A15 Ti₃Au, Nb replacing Au (NbAu), 1 out of 8 by r²SCAN+rVV10 → substitution energy E_sub 2.31 eV
SrTa2V2O11 in Cm, Zr substituting for V (site 2 of 2), 1 in 4 by HSE06 → substitution energy E_sub 0.64 eV
hexagonal GeSb4Te7 in P-3m1, Pt substituting for Ge, 1 in 4 by r²SCAN+rVV10 → substitution energy E_sub 0.33 eV
NbVO₅ in Pnma, #62, In replacing vanadium (In_V), 1 out of 4 by r²SCAN+rVV10 → substitution energy E_sub 8.47 eV
tetragonal PtS, Cd replacing Pt (CdPt), 1 out of 16 by r2SCAN → substitution energy E_sub 0.14 eV
ramsdellite TiO₂ in Pnma, #62, Se replacing O (SeO) (site 1 of 2), 1 out of 16 by LDA (remark: doubtful: it includes the strain energy of another functional's geometry) → substitution energy E_sub 5.12 eV
HfZrCN in P4mm, Sn substituting for Zr (next to 2 C and 4 N), 1 in 12 by HSE06 → substitution energy E_sub 6.26 eV
SrMg2H6 in P-31m, Ca substituting for Mg, 1 in 6 by PBEsol → substitution energy E_sub -0.31 eV
Cu₂CdSiS₄ in Pmn2₁, #31, Mn replacing Si (MnSi), 1 out of 4 by MACE-MPA-0+D3(BJ) (machine-learned potential) → substitution energy E_sub 0.78 eV
Ga₄VO₈ in C2/m, #12, Sn replacing Ga (Sn_Ga) (4-fold site), 1 out of 8 by PBEsol → substitution energy E_sub 2.39 eV
Nb₂Te in C2/m, #12, S replacing Te (STe) (site 2 of 2), 1 out of 12 by r²SCAN+SOC (remark: doubtful: it includes the strain energy of another functional's geometry) → substitution energy E_sub -1.20 eV
Mo₃Al₂C in P4₁32, #213, Si replacing Al (SiAl), 1 out of 8 by PET-MAD-S 1.6 (machine-learned potential) → substitution energy E_sub 0.44 eV
TaTe4 in C2/c, Pd substituting for Ta, 1 in 6 by WC (remark: doubtful: it includes the strain energy of another functional's geometry) → substitution energy E_sub 1.94 eV
Ti₃Nb₁₃ in Amm2, #38, Ta replacing Nb (TaNb) (site 3 of 7), 1 out of 26 by r2SCAN → substitution energy E_sub 0.03 eV
PdAl₄Si in R3̄m, #166, Zn replacing Al (ZnAl) (4-fold site), 1 out of 16 by LDA (remark: doubtful: it includes the strain energy of another functional's geometry) → substitution energy E_sub 0.27 eV
In₆Al₂N₅P₃ in P1, #1, Ge replacing Al (GeAl) (next to 1 N), 1 out of 4 by r2SCAN → substitution energy E_sub 2.14 eV
Y₃CuAl₃ in P1̄, #2, Si replacing Al (SiAl) (next to 2 Al), 1 out of 12 by LDA (remark: doubtful: it includes the strain energy of another functional's geometry) → substitution energy E_sub -1.21 eV
L12 PtCu₃, Mg replacing Pt (MgPt), 1 out of 8 by PET-OMat-S (machine-learned potential) → substitution energy E_sub 0.15 eV
InN in F-43m, Cr substituting for In, 1 in 16 by LAK (remark: doubtful: it includes the strain energy of another functional's geometry) → substitution energy E_sub 0.07 eV
TaSn₃S₄Se₄ in P2/m, #10, As replacing S (AsS) (next to 2 Sn and 1 Ta), 1 out of 8 by r²SCAN+SOC (remark: doubtful: it includes the strain energy of another functional's geometry) → substitution energy E_sub 1.49 eV
L10 NiPt in P4/mmm, Ru substituting for Ni, 1 in 16 by PBEsol → substitution energy E_sub 0.38 eV
In₇P₄As₂Sb in Imm2, #44, Sn replacing In (SnIn) (site 6 of 7), 1 out of 14 by r2SCAN → substitution energy E_sub 1.35 eV
FeAl6 in Cmcm, Ga substituting for Fe, 1 in 4 by r²SCAN-L (remark: doubtful: it includes the strain energy of another functional's geometry) → substitution energy E_sub 2.88 eV
Ca4MgAg5 in P4/mmm, Cd substituting for Mg, 1 in 4 by r2SCAN → substitution energy E_sub 0.10 eV